Calculated properties

rhombohedral AlScLa2O6 (space group R-3, no. 148) by r²SCAN0 (remark: doubtful: it includes the strain energy of another functional's geometry) => energy of mixing from LaAlO3 and LaScO3 in the R-3c structure 11.21 meV/atom